Computed values

Task: estimate the SCAN+rVV10 result for Li2InGaTe4 [I-4].
Answer: orientationally averaged effective hole mass (harmonic average) 0.383 mₑ

Q: What does SCAN give for Fe4HfMg [F-43m] (remark: doubtful: it includes the strain energy of another functional's geometry)?
A: The E_form is -0.09 eV per atom.